Calculated properties

r2SCAN+rVV10 predicts that Mn_6 on Si(111):CH3, one CH3 per outermost Si atom (lowest-energy flat-lying configuration) (remark: may include a change of the surface itself; its magnetic state differs between methods; the flat form isn't level) has a min. d(Mn–Mn), intracluster of 2.47 Å, a distance to the nearest surface H atom of 2.61 Å, a qB(cluster) of 0.24 e, a net spin magnetization of the cluster by Hirshfeld partitioning of 19.7 Bohr magnetons and a cluster adhesion energy referenced to the unrelaxed gas-phase cluster in its supported shape (positive means bound) of 0.71 eV.
r2SCAN+rVV10 gives a 2-atom Mn cluster on monolayer MoTe2 (lowest flat-lying form) (remark: an atom lies within the surface; its magnetic state differs between methods; the flat form isn't level) a min. d(Mn–Mn), intracluster of 2.57 Å, a distance to the nearest surface Mo atom of 2.46 Å, a qB(cluster) of 0.98 e, a net spin magnetization of the cluster by Hirshfeld partitioning of 0.6 Bohr magnetons and a cluster adhesion energy referenced to the unrelaxed gas-phase cluster in its supported shape (positive means bound) of 2.77 eV.